At the r2SCAN on HSE06 geometries level, the Va_Al–N_O center in corundum (Al2O3) (charge state -3, total spin 1/2, approximate point group C1) shows a N↑ − N↓ summed over all Al atoms of 0.00 electrons, a N↑ − N↓ summed over all N atoms of 0.86 electrons and a N↑ − N↓ summed over all O atoms of 0.13 electrons.